When monoclinic LiMnO<sub>2</sub> (P2/c) is calculated with rSCAN, the magnetization M is 0.0 μB per atom.